1. V2AlC (vanadium aluminum carbide) [No. 194], N at a vacancy trap on the Al sublattice, N next to 2 Al and 2 V: RPBE on rescaled r2SCAN geometries (remark: not checked against measurements) vacancy trapping energy of interstitial nitrogen neglecting zero-point energy (positive when trapping is favorable) 0.26 eV, vacancy trap binding energy for the nitrogen interstitial (attraction positive, r2SCAN ZPVE included) 0.28 eV
2. Ti5Si3 (titanium silicide) [No. 193], N at a vacancy trap on the Ti sublattice, the lowest of the inequivalent Ti sites, N next to 5 Ti: r2SCAN+rVV10 on rescaled r2SCAN geometries (remark: not checked against measurements; includes the vacancy's move to another kind of site; a site further from the vacancy may bind it more) vacancy trapping energy of interstitial nitrogen neglecting zero-point energy (positive when trapping is favorable) -1.16 eV, vacancy trap binding energy for the nitrogen interstitial (attraction positive, r2SCAN ZPVE included) -1.16 eV
3. TaSi2 (tantalum silicide) [No. 180], N at a vacancy trap on the Ta sublattice, N next to 4 Si: r2SCAN+rVV10 on rescaled r2SCAN geometries (remark: not checked against measurements) vacancy trapping energy of interstitial nitrogen neglecting zero-point energy (positive when trapping is favorable) 1.02 eV, vacancy trap binding energy for the nitrogen interstitial (attraction positive, r2SCAN ZPVE included) 1.05 eV
4. NbAl3 [I4/mmm], N trapped at a vacancy of Al, the lowest of the inequivalent Al sites, N next to 3 Al and 2 Nb: r2SCAN+rVV10 on rescaled r2SCAN geometries (remark: not checked against measurements) vacancy trapping energy of interstitial nitrogen neglecting zero-point energy (positive when trapping is favorable) 1.37 eV, vacancy trap binding energy for the nitrogen interstitial (attraction positive, r2SCAN ZPVE included) 1.36 eV